Relaxed structures from a DFT study of these cases:
- Au on Si's site with added H near the interface of HfO2/SiO2 on Si0.75Ge0.25(001) strained to Si
- Au on Si's site near the interface of HfO2/SiO2 on Si0.75Ge0.25(001) strained to Si

They can include metastable forms and reference structures, such as a clean host or a free molecule. Learned potentials proposed many of the starting structures, and made any amorphous part.

A periodic cell (AuGe22H5Hf33O130Si99), relaxed in r2SCAN:
290
Lattice="10.8885 0 0 0 10.8885 0 1.0626 -0.3853 38.1647" pbc="T T T"
O 2.804 2.782 0.072
O 8.271 8.151 0.119
Si 4.012 3.877 0.212
Si 9.441 9.281 0.19
Si 1.56 1.761 0.319
Si 1.962 7.066 0.287
Si 4.03 9.401 0.271
Si 7.17 6.991 0.391
Si 7.467 1.811 0.479
Si 9.106 3.582 0.479
Ge 2.788 0.069 1.533
Si 0.204 8.146 1.488
Si 8.478 0.06 1.626
Si 5.636 2.787 1.589
Si 3.032 5.515 1.631
Ge 5.549 8.189 1.617
Ge 8.264 5.401 1.726
Ge 10.918 2.762 1.756
Si 4.248 1.399 2.921
Ge 1.515 4.224 2.987
Si 9.766 6.804 2.951
Si 1.474 9.533 2.956
Ge 6.978 9.626 2.956
Si 6.868 4.1 3.117
Si 4.294 6.817 3.099
Si 9.724 1.303 3.166
Si 5.572 0.069 4.346
Ge 8.358 8.172 4.34
Ge 2.879 2.744 4.353
Si 8.295 2.723 4.409
Si 0.155 5.52 4.422
Si 2.864 8.211 4.351
Si 0.211 -0.04 4.462
Si 5.603 5.476 4.501
Si 6.934 1.377 5.745
Si 1.518 6.866 5.741
Si 4.235 9.584 5.723
Si 1.526 1.377 5.801
Si 4.21 4.11 5.775
Si 9.675 4.11 5.754
Si 6.996 6.834 5.804
Si 9.695 9.528 5.774
Ge 8.307 0.014 7.146
Ge 5.571 2.726 7.137
Si 11.003 2.736 7.144
Ge 2.85 5.486 7.144
Si 5.609 8.238 7.098
Si 2.915 0.049 7.15
Si 8.367 5.481 7.163
Ge 11.022 8.154 7.172
Si 1.45 4.107 8.504
Ge 6.959 4.127 8.534
Si 4.258 6.897 8.457
Si 6.965 9.518 8.544
Ge 1.514 9.586 8.54
Si 4.251 1.368 8.565
Si 9.653 1.384 8.563
Si 9.678 6.803 8.603
Si 2.856 2.788 9.823
Si 5.607 5.597 9.823
Si 5.62 -0.017 9.92
Si 10.994 0.023 9.931
Ge 2.893 8.162 9.945
Ge 8.227 2.69 10.037
Si 11.028 5.425 9.956
Si 8.325 8.192 9.958
Si 1.534 1.395 11.149
Si 4.171 4.287 11.075
Si 9.646 4.094 11.319
Si 1.503 6.788 11.332
Si 6.963 6.826 11.304
Si 4.319 9.515 11.284
Si 6.917 1.192 11.441
Si 9.683 9.534 11.374
H 5.194 3.404 11.741
Ge 2.913 0.056 12.516
Ge 11.043 2.657 12.566
Si 2.985 5.529 12.68
Ge 8.328 5.489 12.736
Si 11.062 8.149 12.732
Ge 5.67 8.191 12.764
Si 8.343 -0.032 12.86
Au 6.043 2.501 13.267
Ge 1.617 4.045 13.861
Si 1.641 9.533 13.888
Si 4.325 1.133 14.068
Si 9.784 1.334 14.116
Si 9.747 6.807 14.139
Si 4.268 6.847 14.182
Si 7.174 4.217 14.394
Ge 7.047 9.508 14.375
Si 2.72 2.466 15.206
Si 0.58 0.148 15.306
Si 11.048 5.213 15.281
Si 3.245 8.662 15.367
Si 8.873 3.031 15.45
Si 5.904 5.816 15.538
Si 5.017 10.287 15.462
O 1.641 1.336 15.694
Si 8.273 7.861 15.684
O 10.093 4.035 15.96
O 6.977 6.943 16.045
H 0.965 5.9 16.316
O 3.098 3.274 16.564
O 8.315 2.191 16.743
O 11.241 10.245 16.734
O 2.458 8.563 16.837
H 5.246 -0.146 16.863
O 5.112 5.429 16.91
O 8.968 8.108 17.154
Si 1.31 9.339 17.705
O 6.546 3.581 18.026
Si 2.638 3.35 18.117
Si 7.917 2.734 18.211
O 10.094 5.915 18.158
O 1.128 3.973 18.265
Si 5.353 4.642 18.29
Si 9.828 7.499 18.394
O 11.248 8.265 18.451
O 2.714 1.867 18.726
O 9.27 3.489 18.74
O 3.879 4.164 18.8
Si 10.562 4.502 18.829
O 2.035 10.234 18.842
O 7.453 1.537 19.169
O 5.969 5.563 19.472
Si 2.108 0.731 19.682
O 9.021 7.709 19.814
O 0.6 1.242 20.039
O 6.688 10.074 20.15
Si 7.554 0.547 20.428
O 10.783 4.778 20.4
O 9.151 0.255 20.592
O 2.963 0.565 21.039
Si 6.404 5.18 20.984
Si 10.419 1.023 21.206
O 7.851 4.531 21.258
Si 9.212 7.981 21.404
Hf 6.015 8.797 21.474
O 5.302 4.145 21.611
O 6.396 6.655 21.683
O 7.106 1.198 21.828
O 3.268 5.748 21.825
O 10.377 8.953 21.754
O 10.06 2.413 22.045
Hf 9.746 4.463 21.983
O 4.164 8.222 22.046
O 7.869 8.563 22.224
O 2.864 3.132 22.328
O 9.345 6.576 22.265
O 1.564 7.69 22.308
Si 3.901 4.354 22.356
O 11.069 0.276 22.493
Si 3.027 7.176 22.53
O 5.408 10.267 22.741
Hf 3.162 1.026 22.951
O 11.305 4.806 23.312
Hf 0.708 9.226 23.286
Hf 7.592 6.625 23.5
O 2.6 9.946 23.451
Hf 6.592 0.837 23.707
O 4.916 1.948 23.748
O 1.605 1.806 23.899
O 3.849 4.589 24.014
O 6.479 4.998 23.985
Hf 10.448 1.532 24.109
O 8.871 4.854 24.116
O 8.423 1.975 24.169
O 3.355 7.196 24.206
O 5.889 7.605 24.209
Hf 1.857 3.819 24.339
Hf 4.45 9.181 24.287
O 11.472 7.82 24.819
Hf 10.437 6.026 24.894
O 10.64 10.595 24.889
O 8.737 7.446 24.954
Hf 5.047 5.914 25.146
O 6.226 10.135 25.059
O 3.724 0.329 25.219
Hf 7.516 3.598 25.173
O 11.006 3.061 25.417
O 1.385 5.47 25.632
O 6.592 1.661 25.712
Hf 4.55 2.191 25.882
O 2.725 3.001 26.064
O 5.596 4.002 26.093
Hf 2.162 7.308 26.17
O 3.72 8.764 26.19
O 6.703 6.263 26.486
O 3.765 6.013 26.669
O 8.606 9.759 26.684
O 9.794 5.984 26.769
Hf 6.823 -0.256 26.922
Hf 8.3 7.576 26.945
Hf 10.525 10.412 26.944
O 1.457 0.765 27.005
O 1.282 9.11 27.026
O 8.001 3.748 27.068
Hf 3.023 10.465 27.06
O 9.924 1.443 27.192
Hf 0.938 2.704 27.314
O 4.694 0.88 27.513
O 6.495 8.805 27.718
Hf 6.51 4.904 28.049
O 1.947 6.894 28.23
O 9.974 7.933 28.181
O 7.267 1.12 28.357
O 10.391 3.901 28.361
Hf 8.877 2.485 28.536
O 2.238 3.779 28.478
O 4.901 3.658 28.61
Hf 3.378 5.457 28.65
O 8.023 6.159 28.707
Hf 9.955 5.842 28.908
O 5.222 6.375 29.008
O 2.768 9.711 29.024
O 10.617 10.323 29.028
Hf 0.832 8.501 29.134
Hf 5.593 1.869 29.359
O 0.917 1.854 29.502
Hf 5.756 8.315 29.544
O 7.293 3.456 29.559
O 5.405 10.473 29.818
O 3.722 1.497 30.051
O 11.067 6.925 30.272
O 9.273 1.872 30.433
Hf 2.347 2.956 30.355
O 2.897 5.101 30.537
O 7.373 8.19 30.52
Hf 10.89 0.477 30.739
Hf 3.601 10.353 30.675
O 9.525 4.658 30.887
O 4.392 8.458 31.045
O 0.909 9.35 31.043
O 5.838 2.495 31.393
Hf 7.918 3.233 31.548
O 1.936 0.846 31.753
O 1.039 3.678 31.805
Si 10.561 4.494 32.106
Si 7.696 8.39 32.09
O 3.484 3.366 32.226
O 7.056 4.918 32.217
Hf 11.149 7.857 32.292
O 9.867 0.079 32.43
O 2.375 7.202 32.413
O 9.156 7.827 32.357
O 7.447 9.938 32.46
Hf 2.497 5.173 32.609
Si 4.817 2.59 32.664
O 7.79 1.692 32.779
O 11.217 5.802 32.777
O 6.482 7.578 32.903
O 3.198 9.826 32.855
O 4.248 1.105 33.039
Si 8.392 0.232 33.07
Si 2.734 0.465 33.142
O 4.703 5.931 33.087
Hf 4.037 7.94 33.112
O 9.732 3.577 33.201
Si 6.353 5.925 33.231
O 5.421 3.314 33.997
O 11.176 8.715 34.082
O 1.901 0.771 34.455
O 2.417 5.177 34.572
O 7.16 5.823 34.646
O 8.238 0.051 34.694
Si 9.95 3.424 34.863
O 3.395 7.59 34.969
O 11.478 2.877 35.198
O 8.758 2.496 35.403
O 9.612 4.903 35.407
O 9.233 7.458 35.386
O 3.459 2.533 35.471
Si 5.086 2.791 35.52
Si 10.732 8.128 35.51
Si 1.926 1.955 35.572
Si 8.462 6.049 35.602
Si 2.413 6.43 35.59
Si 7.776 1.228 35.699
O 6.164 1.558 35.658
O 11.795 6.965 35.872
O 5.412 3.789 36.771
O 10.784 9.204 36.759
O 1.822 1.268 37.035
O 2.814 5.855 37.062
O 7.843 5.975 37.102
O 8.095 0.762 37.204
H 5.744 9.589 37.229
H 10.669 3.633 37.327
O 3.975 7.92 37.964

A periodic cell (AuGe22H5Hf33O130Si99, charge +1, net moment 1 μB), relaxed in r2SCAN:
290
Lattice="10.8885 0 0 0 10.8885 0 1.0626 -0.3853 38.1647" pbc="T T T"
O 2.847 2.773 0.096
O 8.32 8.139 0.147
Si 4.054 3.869 0.206
Si 9.484 9.275 0.185
Si 1.598 1.754 0.314
Si 2.009 7.059 0.273
Si 4.084 9.394 0.261
Si 7.214 6.98 0.389
Si 7.512 1.802 0.463
Si 9.155 3.574 0.467
Ge 2.839 0.059 1.531
Si 0.257 8.142 1.484
Si 8.525 0.058 1.625
Si 5.688 2.775 1.586
Si 3.077 5.511 1.629
Ge 5.598 8.186 1.625
Ge 8.313 5.385 1.727
Ge 0.071 2.759 1.763
Si 4.306 1.384 2.916
Si 9.821 6.793 2.937
Ge 1.566 4.217 2.981
Si 1.529 9.523 2.951
Ge 7.031 9.621 2.952
Si 6.923 4.079 3.114
Si 4.343 6.808 3.096
Si 9.774 1.293 3.166
Ge 2.94 2.739 4.348
Ge 8.417 8.163 4.333
Si 5.626 0.054 4.363
Si 8.355 2.714 4.42
Si 0.207 5.511 4.427
Si 2.918 8.203 4.357
Si 5.655 5.457 4.489
Si 0.272 10.841 4.456
Si 6.993 1.368 5.749
Si 1.572 6.857 5.744
Si 4.289 9.563 5.737
Si 1.595 1.368 5.787
Si 4.262 4.107 5.775
Si 9.744 4.097 5.766
Si 7.053 6.809 5.777
Si 9.759 9.518 5.76
Ge 8.382 0.001 7.139
Si 0.22 2.735 7.149
Ge 5.618 2.717 7.14
Si 5.662 8.175 7.092
Si 2.972 0.045 7.158
Ge 2.905 5.48 7.168
Si 8.422 5.478 7.156
Ge 11.08 8.15 7.179
Si 9.758 1.377 8.532
Ge 6.992 4.143 8.515
Si 4.309 6.866 8.503
Si 7.041 9.454 8.483
Ge 1.572 9.581 8.544
Si 4.305 1.364 8.576
Si 1.546 4.095 8.553
Si 9.738 6.789 8.599
Si 5.7 -0.094 9.826
Ge 8.344 2.723 9.944
Si 2.988 2.814 9.919
Si 5.648 5.54 9.911
Si 11.076 0.035 9.952
Si 11.087 5.424 9.967
Ge 2.958 8.182 9.975
Si 8.381 8.178 9.95
Si 7.016 1.2 11.24
Si 1.616 1.414 11.185
Si 9.676 4.112 11.323
Si 4.341 4.221 11.287
Si 1.546 6.808 11.331
Si 7 6.843 11.307
Si 4.379 9.562 11.303
Si 9.701 9.566 11.354
H 5.373 1.664 11.518
Ge 3.042 0.145 12.598
Ge 11.062 2.661 12.57
Si 2.991 5.533 12.721
Si 11.093 8.194 12.729
Si 8.296 -0.014 12.849
Au 5.719 2.769 12.776
Ge 8.308 5.473 12.754
Ge 5.68 8.187 12.772
Ge 1.579 4.069 13.899
Si 1.664 9.609 13.888
Si 9.751 1.34 14.081
Si 9.742 6.853 14.111
Si 4.381 1.301 14.244
Si 4.229 6.908 14.203
Si 6.935 4.148 14.257
Ge 7.005 9.519 14.385
Si 0.543 0.183 15.319
Si 2.66 2.512 15.282
Si 10.939 5.218 15.264
Si 8.699 2.991 15.371
Si 3.226 8.734 15.4
Si 5.832 5.803 15.53
Si 5.029 10.35 15.533
O 1.555 1.394 15.744
Si 8.257 7.857 15.671
O 9.834 4.105 15.815
O 7.031 6.826 15.955
H 0.821 5.827 16.366
O 3.034 3.344 16.615
O 8.176 2.2 16.696
O 11.187 10.239 16.71
O 2.425 8.596 16.848
O 5.075 5.467 16.927
H 5.325 10.688 16.954
O 8.91 8.113 17.149
Si 1.258 9.36 17.712
O 6.449 3.573 18.026
Si 7.832 2.739 18.192
Si 2.57 3.401 18.168
O 10.023 5.928 18.162
O 1.044 3.989 18.264
Si 5.293 4.671 18.315
Si 9.771 7.512 18.403
O 11.197 8.275 18.436
O 9.198 3.498 18.672
O 2.671 1.913 18.76
O 3.808 4.235 18.833
Si 10.48 4.513 18.839
O 1.976 10.279 18.826
O 7.41 1.529 19.147
O 5.95 5.581 19.476
Si 2.061 0.76 19.701
O 8.97 7.736 19.815
O 11.442 1.264 20.051
O 6.649 10.08 20.147
Si 7.511 0.555 20.425
O 10.706 4.769 20.402
O 9.11 0.27 20.585
O 2.922 0.566 21.044
Si 6.382 5.193 20.994
Si 10.373 1.033 21.219
O 7.822 4.527 21.251
Si 9.179 7.996 21.41
Hf 5.986 8.809 21.487
O 5.275 4.157 21.606
O 6.381 6.668 21.687
O 10.36 8.955 21.739
O 7.065 1.214 21.82
O 3.24 5.754 21.826
Hf 9.702 4.465 22.015
O 4.138 8.227 22.04
O 10.022 2.421 22.057
O 7.845 8.586 22.235
O 2.844 3.135 22.328
O 9.306 6.587 22.26
O 1.538 7.695 22.309
Si 3.876 4.362 22.358
O 11.019 0.278 22.5
Si 3.002 7.182 22.532
O 5.371 10.284 22.744
Hf 3.143 1.03 22.96
O 11.284 4.815 23.314
Hf 0.681 9.23 23.287
Hf 7.569 6.645 23.515
O 2.57 9.952 23.453
Hf 6.568 0.848 23.709
O 4.894 1.96 23.754
O 1.578 1.807 23.895
O 3.826 4.598 24.014
O 6.46 5.009 23.982
Hf 10.423 1.534 24.124
O 8.85 4.864 24.119
O 8.398 1.983 24.169
O 3.334 7.205 24.207
O 5.865 7.618 24.211
Hf 1.835 3.823 24.338
Hf 4.423 9.193 24.295
O 11.454 7.823 24.821
Hf 10.421 6.03 24.902
O 10.624 10.595 24.896
O 8.725 7.455 24.96
Hf 5.026 5.92 25.146
O 6.209 10.143 25.056
O 3.705 0.332 25.217
Hf 7.491 3.604 25.176
O 10.988 3.07 25.42
O 1.37 5.475 25.634
O 6.572 1.667 25.714
Hf 4.532 2.196 25.888
O 2.705 3.004 26.061
O 5.576 4.008 26.091
Hf 2.145 7.312 26.171
O 3.704 8.768 26.195
O 6.692 6.262 26.482
O 3.749 6.019 26.67
O 8.591 9.763 26.689
O 9.78 5.986 26.775
Hf 6.806 -0.256 26.923
Hf 10.509 10.413 26.949
O 1.443 0.769 27.009
Hf 8.286 7.581 26.952
O 1.267 9.112 27.029
O 7.985 3.749 27.068
Hf 3.007 10.468 27.065
O 9.912 1.446 27.189
Hf 0.926 2.708 27.315
O 4.68 0.879 27.514
O 6.485 8.8 27.717
Hf 6.497 4.907 28.051
O 1.93 6.894 28.232
O 9.96 7.935 28.186
O 7.256 1.121 28.355
O 10.378 3.903 28.365
Hf 8.865 2.485 28.534
O 2.229 3.78 28.48
O 4.892 3.653 28.608
Hf 3.365 5.463 28.649
O 8.01 6.161 28.711
Hf 9.943 5.844 28.911
O 5.211 6.374 29.008
O 2.757 9.709 29.024
O 10.607 10.325 29.033
Hf 0.822 8.502 29.134
Hf 5.587 1.869 29.358
O 0.913 1.856 29.508
Hf 5.756 8.312 29.546
O 7.285 3.458 29.562
O 5.397 10.464 29.813
O 3.72 1.492 30.058
O 11.056 6.927 30.278
O 9.264 1.87 30.433
Hf 2.347 2.955 30.355
O 2.896 5.101 30.54
O 7.373 8.188 30.525
Hf 10.888 0.48 30.74
Hf 3.595 10.347 30.673
O 9.523 4.654 30.896
O 4.391 8.453 31.047
O 0.911 9.351 31.044
O 5.842 2.488 31.395
Hf 7.917 3.229 31.546
O 1.937 0.845 31.761
O 1.044 3.677 31.808
Si 10.565 4.491 32.109
Si 7.698 8.394 32.092
O 3.49 3.367 32.229
O 7.063 4.916 32.227
Hf 11.15 7.854 32.286
O 9.87 0.079 32.434
O 2.379 7.199 32.417
O 9.158 7.836 32.371
O 7.445 9.943 32.461
Hf 2.499 5.171 32.606
Si 4.821 2.587 32.665
O 7.795 1.698 32.795
O 11.22 5.8 32.782
O 6.486 7.58 32.91
O 3.205 9.825 32.859
Si 8.395 0.233 33.069
Si 2.74 0.462 33.144
O 4.252 1.108 33.053
O 4.711 5.929 33.096
Hf 4.043 7.938 33.106
O 9.746 3.571 33.212
Si 6.36 5.927 33.236
O 5.433 3.309 33.998
O 11.198 8.705 34.086
O 1.916 0.767 34.466
O 2.422 5.17 34.575
O 8.25 0.043 34.696
O 7.173 5.826 34.654
Si 9.967 3.42 34.865
O 3.406 7.59 34.975
O 11.495 2.874 35.215
O 8.783 2.49 35.422
O 9.627 4.896 35.42
O 9.253 7.455 35.403
O 3.479 2.533 35.492
Si 5.105 2.786 35.517
Si 10.755 8.12 35.509
Si 1.945 1.954 35.574
Si 8.48 6.045 35.599
Si 2.429 6.426 35.584
Si 7.795 1.222 35.696
O 6.184 1.555 35.672
O 11.814 6.961 35.897
O 5.44 3.785 36.773
O 10.808 9.202 36.761
O 1.849 1.268 37.046
O 2.847 5.849 37.059
O 7.868 5.973 37.11
O 8.12 0.747 37.205
H 5.803 9.581 37.223
H 10.737 3.644 37.33
O 4.033 7.908 37.967

A periodic cell (AuGe22H5Hf33O130Si99, charge +1, net moment 1 μB), relaxed in r2SCAN:
290
Lattice="10.8885 0 0 0 10.8885 0 1.0626 -0.3853 38.1647" pbc="T T T"
O 2.841 2.785 0.092
O 8.309 8.151 0.141
Si 4.046 3.884 0.202
Si 9.474 9.286 0.181
Si 1.592 1.767 0.313
Si 1.998 7.071 0.274
Si 4.071 9.406 0.26
Si 7.204 6.992 0.386
Si 7.503 1.816 0.465
Si 9.146 3.587 0.468
Ge 2.828 0.074 1.528
Si 0.244 8.156 1.48
Si 8.517 0.069 1.62
Si 5.679 2.797 1.584
Si 3.068 5.524 1.627
Ge 5.586 8.196 1.617
Ge 8.302 5.401 1.724
Ge 0.064 2.77 1.757
Si 4.294 1.405 2.908
Si 9.808 6.807 2.935
Si 1.516 9.537 2.949
Ge 7.018 9.634 2.946
Ge 1.553 4.231 2.979
Si 6.912 4.102 3.118
Si 4.332 6.823 3.093
Si 9.763 1.308 3.161
Si 5.615 0.078 4.343
Ge 2.926 2.753 4.343
Ge 8.402 8.177 4.329
Si 8.344 2.728 4.415
Si 0.192 5.527 4.419
Si 2.905 8.217 4.351
Si 0.256 -0.033 4.456
Si 5.644 5.483 4.497
Si 6.981 1.38 5.742
Si 1.557 6.87 5.735
Si 4.279 9.591 5.716
Si 1.582 1.382 5.785
Si 4.251 4.119 5.769
Si 9.73 4.112 5.76
Si 7.044 6.838 5.791
Si 9.742 9.528 5.759
Ge 8.361 0.014 7.142
Si 2.958 0.053 7.148
Si 0.198 2.745 7.144
Ge 5.613 2.732 7.132
Ge 2.889 5.495 7.149
Si 5.659 8.245 7.087
Si 8.409 5.485 7.159
Ge 11.062 8.159 7.174
Si 4.287 6.924 8.444
Si 9.739 1.383 8.528
Si 1.529 4.11 8.539
Ge 6.991 4.138 8.525
Si 7.02 9.51 8.53
Ge 1.556 9.591 8.536
Si 4.305 1.364 8.558
Si 9.724 6.799 8.598
Si 5.621 5.615 9.818
Si 5.677 -0.02 9.903
Si 11.05 0.034 9.941
Si 2.949 2.775 9.871
Ge 8.312 2.688 9.979
Si 11.072 5.427 9.966
Ge 2.943 8.189 9.959
Si 8.365 8.182 9.954
Si 1.596 1.397 11.18
Si 4.267 4.28 11.151
Si 9.675 4.091 11.312
Si 1.556 6.791 11.322
Si 6.987 6.826 11.299
Si 4.37 9.55 11.3
Si 6.99 1.237 11.356
Si 9.711 9.542 11.355
H 5.828 3.827 11.518
Ge 3.003 0.103 12.573
Ge 11.056 2.647 12.568
Ge 8.286 5.432 12.739
Si 3.004 5.517 12.737
Si 11.098 8.16 12.726
Si 8.327 -0.038 12.844
Au 5.611 2.685 12.808
Ge 5.687 8.185 12.764
Ge 1.589 4.042 13.893
Si 1.655 9.575 13.897
Si 9.767 1.31 14.091
Si 9.733 6.811 14.092
Si 4.358 1.254 14.205
Si 4.255 6.897 14.202
Si 6.976 4.098 14.278
Ge 7.034 9.498 14.379
Si 0.547 0.152 15.328
Si 2.66 2.479 15.278
Si 10.949 5.193 15.255
Si 8.729 2.958 15.385
Si 3.239 8.717 15.394
Si 5.842 5.771 15.524
Si 5.05 10.33 15.508
Si 8.269 7.823 15.665
O 1.567 1.36 15.751
O 9.875 4.065 15.828
O 7.047 6.786 15.952
H 0.829 5.829 16.345
O 3.05 3.309 16.607
O 8.21 2.16 16.709
O 11.195 10.214 16.724
O 2.448 8.586 16.848
O 5.08 5.438 16.917
H 5.321 10.702 16.925
O 8.931 8.08 17.138
Si 1.273 9.336 17.718
O 6.476 3.559 18.002
Si 7.851 2.716 18.194
Si 2.587 3.369 18.163
O 10.039 5.899 18.157
O 1.064 3.965 18.26
Si 5.311 4.644 18.306
Si 9.788 7.483 18.397
O 11.217 8.239 18.431
O 9.216 3.472 18.68
O 2.682 1.882 18.755
O 3.829 4.199 18.824
Si 10.499 4.487 18.839
O 1.985 10.251 18.838
O 7.404 1.522 19.157
O 5.962 5.555 19.468
Si 2.07 0.737 19.705
O 8.985 7.714 19.806
O 0.563 1.247 20.052
O 6.654 10.066 20.147
Si 7.517 0.54 20.428
O 10.724 4.75 20.401
O 9.118 0.259 20.577
O 2.931 0.551 21.048
Si 6.388 5.178 20.99
Si 10.379 1.02 21.217
O 7.83 4.515 21.25
Si 9.188 7.981 21.402
Hf 5.99 8.797 21.489
O 5.28 4.144 21.604
O 6.385 6.655 21.679
O 10.368 8.942 21.73
O 7.077 1.194 21.826
O 3.247 5.742 21.825
Hf 9.711 4.452 22.012
O 4.14 8.216 22.032
O 10.027 2.409 22.054
O 7.854 8.57 22.227
O 2.85 3.123 22.329
O 9.315 6.573 22.254
O 1.542 7.682 22.309
Si 3.882 4.351 22.358
O 11.02 0.264 22.5
Si 3.007 7.171 22.529
O 5.374 10.273 22.746
Hf 3.149 1.019 22.965
O 11.289 4.804 23.312
Hf 0.685 9.218 23.284
Hf 7.576 6.633 23.508
O 2.573 9.939 23.453
Hf 6.572 0.836 23.713
O 4.901 1.952 23.755
O 1.581 1.797 23.893
O 3.831 4.588 24.014
O 6.464 5.001 23.979
Hf 10.426 1.523 24.123
O 8.855 4.853 24.115
O 8.402 1.974 24.169
O 3.34 7.196 24.205
O 5.871 7.61 24.201
Hf 1.839 3.813 24.338
Hf 4.426 9.182 24.295
O 11.457 7.813 24.819
Hf 10.425 6.02 24.901
O 10.626 10.585 24.895
O 8.728 7.445 24.956
Hf 5.031 5.913 25.144
O 6.21 10.133 25.06
O 3.707 0.326 25.214
Hf 7.495 3.596 25.174
O 10.992 3.06 25.418
O 1.374 5.466 25.633
O 6.577 1.658 25.716
Hf 4.536 2.19 25.889
O 2.709 2.995 26.061
O 5.58 4.001 26.088
Hf 2.148 7.304 26.171
O 3.706 8.76 26.194
O 6.693 6.258 26.48
O 3.753 6.012 26.668
O 8.592 9.757 26.687
O 9.782 5.979 26.773
Hf 6.807 -0.262 26.925
Hf 8.288 7.575 26.949
Hf 10.51 10.406 26.949
O 1.443 0.762 27.008
O 1.269 9.105 27.027
O 7.988 3.744 27.066
Hf 3.007 10.462 27.063
O 9.913 1.439 27.189
Hf 0.927 2.701 27.316
O 4.681 0.873 27.513
O 6.487 8.794 27.717
Hf 6.499 4.902 28.049
O 1.933 6.888 28.231
O 9.963 7.931 28.182
O 7.257 1.116 28.356
O 10.38 3.898 28.363
Hf 8.866 2.48 28.534
O 2.231 3.774 28.479
O 4.894 3.648 28.605
Hf 3.367 5.456 28.649
O 8.012 6.158 28.708
Hf 9.944 5.839 28.909
O 5.213 6.369 29.007
O 2.758 9.705 29.022
O 10.608 10.32 29.033
Hf 0.824 8.498 29.133
Hf 5.587 1.865 29.358
O 0.913 1.851 29.506
Hf 5.756 8.308 29.546
O 7.286 3.454 29.56
O 5.396 10.461 29.813
O 3.72 1.49 30.057
O 11.057 6.924 30.275
O 9.265 1.868 30.433
Hf 2.346 2.951 30.356
O 2.895 5.098 30.538
O 7.373 8.189 30.524
Hf 10.887 0.476 30.74
Hf 3.594 10.344 30.672
O 9.523 4.653 30.892
O 4.389 8.45 31.045
O 0.912 9.348 31.043
O 5.841 2.487 31.393
Hf 7.916 3.228 31.545
O 1.936 0.844 31.76
O 1.042 3.675 31.807
Si 10.564 4.49 32.107
Si 7.697 8.393 32.092
O 3.488 3.365 32.229
O 7.061 4.915 32.224
Hf 11.149 7.852 32.286
O 9.868 0.078 32.434
O 2.378 7.198 32.416
O 9.157 7.832 32.369
O 7.445 9.94 32.464
Hf 2.499 5.17 32.606
Si 4.82 2.586 32.664
O 7.794 1.696 32.793
O 11.219 5.799 32.78
O 6.484 7.578 32.908
O 3.204 9.824 32.857
Si 8.393 0.233 33.071
Si 2.739 0.462 33.143
O 4.252 1.107 33.053
O 4.709 5.928 33.094
Hf 4.042 7.937 33.106
O 9.742 3.572 33.209
Si 6.358 5.925 33.234
O 5.431 3.311 33.995
O 11.195 8.707 34.083
O 1.915 0.769 34.464
O 2.418 5.173 34.576
O 8.246 0.048 34.699
O 7.171 5.826 34.651
Si 9.963 3.423 34.863
O 3.403 7.592 34.973
O 11.49 2.876 35.212
O 8.777 2.496 35.42
O 9.625 4.901 35.416
O 9.249 7.459 35.398
O 3.474 2.538 35.488
Si 5.101 2.792 35.516
Si 10.75 8.125 35.506
Si 1.941 1.958 35.571
Si 8.477 6.049 35.597
Si 2.425 6.43 35.585
Si 7.79 1.228 35.697
O 6.178 1.561 35.672
O 11.81 6.966 35.895
O 5.433 3.796 36.768
O 10.802 9.209 36.756
O 1.845 1.274 37.044
O 2.84 5.856 37.061
O 7.864 5.978 37.107
O 8.112 0.758 37.207
H 5.788 9.595 37.222
H 10.723 3.657 37.329
O 4.018 7.922 37.965
